Calculated properties

Ni2Pd (I4/mmm), Cu_{i} defect
functional: DFT (r2SCAN)
ΔM_tot of the cell on adding one Cu atom: 0.60 Bohr magnetons

beta-CdP2 (P43212), interstitial Cu
functional: DFT (r2SCAN)
ΔM_tot of the cell on adding one Cu atom: 0.00 Bohr magnetons

NaPrSe2 (R-3m), Cu_{i} defect
functional: r2SCAN+rVV10
remark: 4f moments left out
ΔM_tot of the cell on adding one Cu atom: 0.00 Bohr magnetons

orthorhombic BeSiN2 (Pna21), interstitial Cu
functional: DFT (r2SCAN)
ΔM_tot of the cell on adding one Cu atom: 1 Bohr magnetons

NiPt3Si4 (P2_1/m), Cu_{i} defect
functional: DFT (r2SCAN)
ΔM_tot of the cell on adding one Cu atom: 0.00 Bohr magnetons